Q: What does RPBE + transition-state theory with r2SCAN vibrations give for Al3Ni (Pnma) (0.2 at.% Ni-rich) (remark: the same calculation in r2SCAN missed its lab check on diffusion in compounds; leaves out a mechanism that could be faster; a lower path may exist)?
A: The -d ln D/d(1/kBT) at 300 °C, D being the net-transport (not tracer) diffusivity of Ni along b is 1.10 eV, the lg D of Ni parallel to b at 100 °C, mass-transport diffusivity rather than tracer diffusivity, D in cm² s⁻¹ is -18.6, the lg D of Ni parallel to b at 300 °C, mass-transport diffusivity rather than tracer diffusivity, D in cm² s⁻¹ is -13.4 and the lg D of Ni parallel to b at 400 °C, mass-transport diffusivity rather than tracer diffusivity, D in cm² s⁻¹ is -12.0.